Computed values

[r²SCAN] a-In-Ga-O (cation ratio In:Ga = 3:1), O atom (bonded to 2 In and 1 Ga; 3.11 Å from the defect) at an O vacancy (charge 0; the missing O was bonded to 3 In and 1 Ga; nearest metals Ga at 1.6 Å, In at 2.0 Å, In at 2.3 Å, In at 2.7 Å and Ga at 3.4 Å) (remark: not checked against measurements; a learned potential made the glass; it may ionize in a larger cell; with the core hole its sign may differ): initial-state O 1s binding-energy shift (relative to its element's mean in the defect-free film) = 0.18 eV, initial-state O 1s binding-energy shift (relative to the same atom without the defect) = 0.14 eV
[r2SCAN ΔSCF on r2SCAN+rVV10 geometries] pristine Pd(111), surface Pd atom (bonded to 9 Pd, and to N of the adsorbate; 0.1 Å above the adsorbate-free surface's top heavy atom; one of 2 alike) beside intact adsorbed SiMe2(NMe2)2, coverage = 0.95/nm2 (remark: its lab check passed, but had no case like this): core-level Pd 3d5/2 binding energy (from the Fermi level, calibrated to one measured line) = 335.12 eV, core-level Pd 3d5/2 binding-energy shift (relative to the substrate's own line) = 0.03 eV, initial-state part of the Pd 3d5/2 shift (relative to the substrate's own line) = 0.05 eV, final-state (screening) part of the Pd 3d5/2 shift (relative to the substrate's own line) = -0.02 eV
[r²SCAN] RuSi (space group Pm-3m, #221), free-standing (110) slab, 1.44 nm thick,, thickness of 7 atomic planes: density of states at the Fermi level = 0.255 states/(eV atom)
[r2SCAN+rVV10] α-cristobalite SiO2(101) surface with 4.9 single silanol groups per nm², band of the bend of OH bonded to La and Si (one mode per cell) at the reacting site after the step La-O-H* + Hf(NMe2)4 → La-O-Hf(NMe2)3* + HNMe2 (earlier: LaCp3 binds at O-H and loses Cp as CpH, then H2O replaces the grafted group's Cp with OH, releasing CpH (twice)), 1.6 nm² per periodic cell (remark: other bonds also changed, which the equation doesn't show; the product may have lower forms): share of the named motion in the band = 65 %